DFT results

Q: What does HSE06 with spin-orbit coupling give for ordered Mg0.25Cd0.25Zn0.5Te [I-42m]?
A: The computed band gap is 1.9 eV.

Q: What does HSE06 give for SrB4O6F2 [P-1]?
A: The computed band gap is 7.8 eV.

Task: estimate the GW (G₀W₀@HSE06) result for TeSe3O9 [Cc].
Answer: computed band gap 4.8 eV

Q: What does HSE06 give for vuagnatite (CaAlSiO5H)?
A: The computed band gap is 7.3 eV.

Task: estimate the r²SCAN result for V5S8 [C2/m].
Answer: computed band gap 0.2 eV

Task: estimate the HSE06 result for V3Ga2LiO8 [R-3m].
Answer: computed band gap 2.9 eV

Task: estimate the r²SCAN+U result for VAcO4 [I41/amd].
Answer: computed band gap 3.6 eV

Task: estimate the r²SCAN+rVV10 result for Pt2MgGe [P63/mmc].
Answer: computed band gap 0.0 eV